We ran r2SCAN+rVV10 on Ga4TeSe3 (#156) (remark: doubtful: it includes the strain energy of another functional's geometry) and found that its E_f is -0.58 eV per atom.